First-principles data

DFT (r2SCAN) gives GaAlN2 [P3m1] a magnetic moment of 0.00 μB per atom.
DFT (r2SCAN) predicts that tetragonal germanium(IV) oxide has a magnetic moment of 0.00 μB per atom.